DFT results

crystal	symmetry	system	functional	remark	result
planar-constrained hexagonal h-GaN with 8.33% of the cations replaced by B	-	in-plane lattice fixed to that of wurtzite (0001) at +3% biaxial strain, one Ga44B4N48 special quasirandom structure	r²SCAN	the same calculation in HSE06 missed its lab check	theoretical VBM–CBM gap (counting any defect levels) 2.3 eV
the gas-phase dissociation Mo(CF3)F5⁺ (rearranged) → MoF5 + CF3⁺	-	-	ωB97M-V//ωB97X-D3(BJ)	not checked against measurements	fragmentation energy at 0 K 1.59 eV
amorphous InGaZnO4	-	Ga atom (bonded to 4 O; 3.79 Å from the defect) at an O vacancy (charge 0; the missing O was bonded to 1 In, 1 Ga and 1 Zn; nearest metals Zn at 1.7 Å, Ga at 1.7 Å, In at 2.5 Å, Ga at 2.6 Å and In at 2.9 Å)	LAK on r²SCAN geometries	such values missed their lab check; a learned potential made the glass; includes a lasting rearrangement of the glass	gallium-71 quadrupolar coupling C_Q 31.9 MHz
polar orthorhombic (Pca21) ZrO2 with Ca on 3.12% of the cation sites and compensating vacancies on 1.56% of the O sites	-	(001) film at 0% biaxial strain, one quasi-random Zr31CaO63 cell, uniform polarization reversal with oxygen crossing the cation planes, through Pbcm	r²SCAN+rVV10	not checked against measurements	polarization reversal barrier 134.0 meV per formula unit; E_reversed − E_initial (dopants fixed in place) -0.1 meV per formula unit; Ps = ΔP/2 along the c axis 65.3 μC/cm2
α-aluminum(III) oxide	R-3c	Cl-on-O substitution adjacent to a missing Al atom, charge -1, spin 1/2, about C1 symmetry, nucleus: O with 4 Al at 1.85 to 2.08 Å, 2.31 Å from the atom with the most spin	HSE	-	principal component of A(¹⁷O) with the smallest absolute value -9.06 MHz; intermediate-magnitude principal value of the ¹⁷O hyperfine tensor -9.24 MHz; principal component of A(¹⁷O) with the largest absolute value -67.9 MHz; core-polarisation term of the isotropic ¹⁷O HFCC 15.9 MHz
diamond cubic elemental silicon	-	substitutional Al adjacent to substitutional Au, charge -1, spin 1/2, about Cs symmetry, nucleus: Si with 4 Si at 2.35 to 2.37 Å, 2.36 Å from the atom with the most spin, mean of 2 alike	HSE	the isotropic part lacks core polarization	smallest-magnitude principal value of the ²⁹Si hyperfine tensor -10.3 MHz; intermediate-magnitude principal value of the ²⁹Si hyperfine tensor -11.5 MHz; largest-magnitude principal value of the ²⁹Si hyperfine tensor -22.6 MHz
S at the interface of a Σ13 (510)[001] symmetric tilt bicrystal of fcc Cu	-	solute in place of Cu, solute density per area 1.02 nm⁻²	r²SCAN + Landauer transport	this method missed its lab check on pure metals' clean boundaries; may not be converged	segregation-induced change in GB specific resistance 0.122 fΩ m²; AR 0.235 fΩ m²; mean electron reflection probability 20.9 %; G/A (Landauer) 0.8925 ×10¹⁵ S/m²
zinc-blende Ge0.5Si0.5	-	Ta-on-Ge substitution, ordered model, q = -1, spin moment 2 μB	HSE06 (partly with r²SCAN force constants) + T-matrix	not checked against measurements; leaves out scattering by the defect's spin or reorientation; from a small supercell, whose images affect the defect strongly; the real, disordered material conducts heat much less well	resonant frequency of phonon–defect scattering 2.0 THz
amorphous In-Zn-O with In:Zn = 1:1	-	O atom (bonded to 2 In and 2 Zn at 2.02 to 2.18 Å), pristine structure from quench run 4	HSE06 on r²SCAN geometries	such values missed their lab check; a learned potential made the glass	C_Q(¹⁷O) -2.58 MHz
Ru(0001) (clean surface)	-	reaction TiCl4 → TiCl3* + Cl* at a full inhibitor layer of bis(dimethylamino)dimethylsilane (bound by SiMe2(NMe2)2 → SiC6H17N2* + ½ H2; 1.9 per nm²), A = 1.57 nm² per cell	optB88-vdW//r²SCAN+rVV10	not checked against measurements; the inhibitors move aside, over an unknown barrier; the top may be a constrained point on the way into the layer	apparent barrier (transition state vs. separated reactants) -0.62 eV; change in transition-state energy due to the inhibitor (inhibited − uninhibited, most favorable site on each) 2.05 eV
amorphous In-Ga-Zn oxide (In:Ga:Zn = 2:1:1)	-	O atom (bonded to 3 In; 2.98 Å from the defect) at an O vacancy holding one H (charge +1; as H on metal; the missing O was bonded to 1 In, 1 Ga and 1 Zn; nearest metals Ga at 1.7 Å, Zn at 2.1 Å, In at 2.1 Å, In at 3.6 Å and In at 3.8 Å)	HSE06 on r²SCAN geometries	such values missed their lab check; a learned potential made the glass	C_Q(¹⁷O) 5.51 MHz
amorphous In-Zn-O with In:Zn = 1:2	-	O atom (bonded to 2 In and 2 Zn at 1.99 to 2.23 Å) (the higher in coupling of 2 such), pristine structure from quench run 1	r²SCAN	such values missed their lab check; a learned potential made the glass	C_Q(¹⁷O) 2.58 MHz; quadrupole asymmetry parameter η 0.56
pristine (100) surface of TiN	-	reaction Ru(dmbd)(CO)3 → Ru(CO)3* + dmbd* (Ru(dmbd)(CO)3 = tricarbonyl(2,3-dimethylbutadiene)ruthenium) at a full inhibitor layer of ethanol (bound by EtOH → C2H5O* + ½ H2; 6.7 per nm²), at a gas pressure of 10 Pa, in a 1.78 nm² simulation cell	transition-state theory on r²SCAN+rVV10	not checked against measurements; from a constrained structure, not a true saddle; with estimated vibrations	log10 of the attempt frequency for reaction from the adsorbed state in s⁻¹ at 250 °C 11.1; decadic logarithm of the rate coefficient in s⁻¹ for reaction out of the adsorbed state at 250 °C -29.9
a-As2Se3	-	reaction As-Se + H2O → As-OH + H-Se of one molecule with one As-Se bond, for cleavage of one 2.52 Å bond selected for a low transition-state energy, where the attacked As has 3 Se neighbors and the departing Se has 2 As neighbors, with an As–Se–As angle of 87°	PBE0-D3(BJ) on r²SCAN+rVV10 geometries	not checked against measurements; a learned potential made the glass; includes a lasting rearrangement of the glass	initial-state energy (molecule next to the bond) referenced to the free gas and the bare glass -0.17 eV
He–Mo pair (neutral atoms, isolated)	-	minimum-energy electronic state among those found	scalar-relativistic r²SCAN	-	energy of the second-lowest electron configuration found relative to the lowest at r = 0.7 Å 0.34 eV; energy of the second-lowest electron configuration found relative to the lowest at r = 0.8 Å 0.13 eV; energy of the second-lowest electron configuration found relative to the lowest at r = 0.9 Å 0.14 eV; energy of the second-lowest electron configuration found relative to the lowest at r = 1 Å 0.34 eV; energy of the second-lowest electron configuration found relative to the lowest at r = 1.1 Å 0.22 eV; energy of the second-lowest electron configuration found relative to the lowest at r = 1.2 Å 0.11 eV
fourth transition state in the aqueous cleavage of the Si-N bond of Si(NH2)2F-NHSiH3 (a cluster model of silicon nitride) by water (helped by H3PO4)	-	3 further explicit waters, etchant at 1 mol/L, associative path; at this point: 2 H transfers	B3LYP-D4/C-PCM	-	Si(central)–N(leaving) bond length 1.820 Å; magnitude of the imaginary vibrational frequency 209 cm^-1